Calculated properties

When the reaction phenol → C6H5O* + H* (by C-H scission) on clean tungsten (110) surface (1.13 nm² of surface per supercell) is calculated with optB88-vdW//r2SCAN+rVV10 (remark: not checked against measurements), the energy of the adsorbed products relative to the separated reactants is -2.43 eV. When polar orthorhombic (Pca21) ZrO2 with Ti on 12.5% of the cation sites (σ = 0, Zr28Ti4O64 SQS (one configuration), homogeneous P reversal through Pbcm, O anions traversing the metal planes) is calculated with r2SCAN+rVV10 (remark: this method missed its lab check; real films switch at far lower fields), the intrinsic coercive field from the maximum slope of the switching path, forward is 11.5 MV/cm and the intrinsic coercive field for backward switching, from the steepest slope of the energy path is 11.5 MV/cm.